Simulation summary

Formula  Space group  Case  Functional  Remark  E_form [eV]
La4Zn2In  R-3m  neutral interstitial oxygen atom (O_{i}), 28-atom simulation cell, with respect to the elemental phases  vdW-DF2  doubtful: it includes the strain energy of another functional's geometry  -5.05